compound & space group & system & theory & result \\
\hline
Zr$_{5}$Pd$_{5}$Cu$_{2}$Au$_{8}$ & P2/c & - & DFT-r2SCAN & D$_{calc}$ 13.14 g/cm^3; energy relative to the most stable decomposition products 25 meV atom⁻¹; E$_{coh}$ 4.82 eV atom⁻¹; N(E$_{F}$) 0.43 per eV per atom \\
CaCO3 & R3m & (11-20) surface & DFT-r2SCAN & VBM depth below vacuum 6.43 eV \\